Formula, Symmetry, Functional, Result
C1 Sb1 Ti1 Zr1, P-3m1, DFT (r2SCAN), DOS at EF with SOC 0.66 per eV per atom
LaCo6Si6, P6/mmm, DFT (r2SCAN), computed VBM–CBM gap 0.00 eV
Bi1 Er1 I6, C2, r²SCAN+rVV10, shortest Er–I bond length 3.00 Å; shortest Bi–I bond length 3.08 Å
K1 Mo1 Na3 O5, C2/m, hybrid DFT (HSE06), computed VBM–CBM gap 4.51 eV